At the LC-ωPBE-D3(BJ)/SMD//B3LYP-D4 level, the aqueous oxidation of the Si-H bond of SiH(SiH3)2-H (a cluster model of silicon) by H2O2 (2 further explicit waters, etchant at 1 mol/L, multistep oxidation) (remark: this method missed its lab check) shows a free energy of activation ΔG_act (25 °C, max. rise from reactants or any prior minimum) of 160.9 kJ/mol and a log10 of the pseudo-first-order Eyring rate constant per bond in s⁻¹ at 25 °C and 1 mol/L etchant of -15.4.